First-principles data

## cubic Mn₃Pt (Pm3̄m, #221), substitutional As impurity at the Mn site, 1 in 24
DFT (PBEsol) results
remark: doubtful: the cells may be in different spin or electronic states, so their differences needn't come from the stated change
net spin magnetic moment per cell: 12.74 μB

## tetragonal Zr₂Rh₂₅ (I4/mmm, #139), middle pair
GFN1-xTB (tight binding) results
E_int of the pair (< 0 for attraction): -0.006 eV